First-principles data

1. [Ru(C₆H₅O₇)(H₂O)₃]⁻(aq), octahedral, singlet, ligand bound by 1 alcohol OH and 2 carboxyl O, protonated at coordinated alcohol O; ligand, in any protonation state: citrate: ωB97M-V/SMD//B3LYP-D4 with no outer waters min. WBI, Ru–O(ligand carboxyl) 0.36, highest Wiberg bond index for coordination of the ligand's carboxyl oxygen to ruthenium 0.37, Ru–OH (ligand alcohol) Wiberg bond order 0.33, lowest Ru–OH2 Wiberg bond index 0.25, largest Ru–water Wiberg bond order 0.26